Compound & Symmetry & Functional & Result \\
\hline
PbTiO4 & P2/c, #13 & HSE & calculated band-gap energy 3.04 eV \\
CsLiB2C14 & Amm2, #38 & GGA-PBEsol & formation energy from the elements -0.10 eV per atom \\
Co7CrAs16O48 & C2/m & r2SCAN+U & site magnetic moment (max.) 3.22 μB; spontaneous magnetization 0.02 T; FM stabilisation energy against the most favourable competing order -7 meV per magnetic atom \\
AcTaO4 & Pnma, #62 & r2SCAN+rVV10 & density 9.12 g/cm³; energy relative to the most stable decomposition products 15 meV atom⁻¹; cohesive energy per atom 7.50 eV per atom \\